According to MACE-MPA-0 (machine-learned potential), Ca₂Co₃Ag (R3̄m, no. 166) has a bulk modulus of 74 GPa.
According to DFT-r2SCAN, CsInBr₂ (R3̄m, no. 166) has a lowest optical phonon at the zone centre (negative if imaginary) of 23.83 cm⁻¹, a mean electronic relative permittivity of 3.427, a long-wavelength refractive index (mean over directions) of 1.851 and a birefringence (extraordinary less ordinary index) of -0.088.